Formula & Symmetry & System & Functional & Remark & Result \\
\hline
BiSbSe2Te & P21/m & - & DFT (LDA) & doubtful: the gap is so narrow that the bands may be inverted & hole effective mass (harmonic mean over directions) 0.086 m_e \\
Cu$_{21}$SiGe$_{2}$ & Immm, orthorhombic & - & DFT-PBEsol & - & average DOS within approximately ±0.4 eV of the Fermi level 0.293 states/eV per atom; Voigt–Reuss–Hill shear modulus 53.64 GPa; E$_{VRH}$ 145.0 GPa; max. Γ phonon freq. (computed cell) 281.2 cm⁻¹; energy relative to the composition-weighted average of Cu$_{7}$Si and Cu$_{7}$Ge in their Fm-3m forms -0.537 meV/atom; Hill-averaged Poisson ratio 0.352 \\
MgPb$_{2}$Se$_{3}$(10-10) surface & P-3m1, trigonal & film thickness 10.8 Å & HSE12 & - & calculated direct band gap 1.529 eV \\
Sn$_{2}$GeSi$_{2}$(001) surface & C2/m, monoclinic & 11.5 Å film with H-terminated surfaces & HSEsol & doubtful: this k-mesh is coarse for a metal & ionization energy 4.7 eV \\
Ga$_{2}$Al$_{4}$As$_{3}$Sb$_{3}$ & P3m1, trigonal & Ga$_{As}^{0}$ defect (next to 1 Al and 3 Ga), 48-site supercell, all Δμ = 0 relative to the elemental phases & MACE-MPA-0+D3(BJ) (machine-learned potential) & - & formation energy 1.4 eV \\
PtVMoSe$_{6}$ & - & Va$_{Se}^{0}$ defect (next to 2 Mo and 1 V) in a sheet, 27-atom host supercell & DFT-HSE06 & - & vacuum work function 5.5 eV \\
TeP$_{2}$O$_{6}$F$_{2}$ & P-3, trigonal & - & SevenNet-l3i5+D3(BJ) (machine-learned potential) & - & average volume per atom 14 Å³ per atom \\
D022 niobium trialuminide & - & As$_{Nb}$ defect, site fraction 1/9 & DFT-r2SCAN & - & substitution energy 3.7 eV \\
α-quartz SiO2 & P3221 & Na substituting for Si, 11.1% Na & TM & doubtful: the cells may differ in a second way, such as a distortion that only some of them made, so their differences needn't come from the stated change & total spin magnetic moment of the cell 1 Bohr magnetons; largest local magnetic moment (spin contribution) 0.383 Bohr magnetons \\
KZnP(11-20) surface & P6$_{3}$/mmc, hexagonal & film thickness 6.1 Å & DFT (LDA) & - & surface formation energy 0.7 J/m^2 \\
HfZrTi$_{2}$N$_{4}$(110) surface & P4mm, tetragonal & film thickness 11.0 Å & DFT-PBEsol & - & surface formation energy 1.4 J/m^2 \\
Au4In4Te7Se & Cm & - & DFT-HSE06 & - & crystal density 6.615 g/cm³; avg. NN distance r$_{NN}$ 2.606 angstrom; cell length a 14.26 angstrom; lattice constant b 8.833 angstrom; unit-cell edge length c 8.848 angstrom; cell angle beta (conventional cell) 90.43 degrees \\
WMoS$_{2}$Se$_{2}$ & P3m1, trigonal & As$_{Se}$ defect (next to 3 Mo), site fraction 1/8 & OFR2 & doubtful: it includes the strain energy of another functional's geometry & substitution energy 1.5 eV \\
M-type lutetium orthotantalate & - & In$_{Lu}$ defect, site fraction 1/4 & BEEF-vdW & - & substitution energy 5.9 eV \\
HfWSi & Pnma, orthorhombic & As$_{Si}$ defect, site fraction 1/8 & DFT-PBEsol & - & substitution energy 0.5 eV \\
Rb$_{2}$GeClI$_{2}$Br & Immm, orthorhombic & - & DFT-r2SCAN & - & mean nearest-neighbour (NN) separation for iodine 3.019 angstrom \\